{"compound": "CaB2C2", "space_group": "I4/mcm", "method": "DFT-PBEsol", "mean atomic volume [Å³/atom]": 10.4}